Q: What does DFT (r2SCAN) give for 197Au Mössbauer spectroscopy of Ba8PtAu2 (C2/m)?
A: The Au quadrupole splitting is -0.80 mm/s, the EFG Vzz (Au) is -7.34 ×10²¹ V/m² and the Au quadrupolar asymmetry parameter ηQ is 0.41.

Q: What does DFT (r2SCAN) give for Ta2Ni9Au (P4/mmm)?
A: The magnitude of the Au quadrupole coupling constant is 25.0 MHz and the maximum gold nuclear quadrupole resonance (NQR) frequency is 12.5 MHz.

Task: estimate the DFT (r2SCAN) result for Ba2PtGa3 (Pmm2).
Answer: EFG Vzz (Pt) 29.6 ×10²¹ V/m² and Pt quadrupolar asymmetry parameter ηQ 0.26

Q: What does hybrid DFT (HSE06) give for interstitial Pt in zinc-blende GaAs (F-43m) (remark: further charges may be stable)?
A: The transition level ε(+/0) measured from the VBM is 0.22 eV and the transition level ε(+/0) measured down from the CBM is 1.13 eV.

Q: What does r2SCAN + SOC give for BaYCuTe2S (Cmcm) (remark: The undoped crystal's own electrons and holes change the coefficient by 10 μV/K or more up to 10¹⁹ per cm³ at 900 K, and the second set's often at heavier doping and lower temperature too. Those values hang on the gap, and on giving electrons and holes the same relaxation time. r2SCAN usually makes a gap too narrow. HSE06 gives these bands a gap of 1.06 eV)?
A: The intrinsic c-axis conductivity per unit relaxation time (σc/τ) at T = 300 K is 1e-06 ×10¹⁸ per Ω m s.

Task: estimate the DFT (r2SCAN) result for Mn3Pt (I4/mmm).
Answer: EFG Vzz (Pt) -9.97 ×10²¹ V/m² and Pt quadrupolar asymmetry parameter ηQ 0.26

Task: estimate the r2SCAN+rVV10 result for BaAu2SiTe4 (I222).
Answer: EFG Vzz (Au) -35.9 ×10²¹ V/m² and Au quadrupolar asymmetry parameter ηQ 0.15

Q: What does r2SCAN+rVV10 with HSE06 band edges give for tetragonal palladium(II) selenide (100)/CdSb-type zinc monoarsenide (001)?
A: The valence band discontinuity ΔEv (positive if higher in the film) is -0.64 eV and the conduction band discontinuity ΔEc (positive if higher in the film) is -0.66 eV.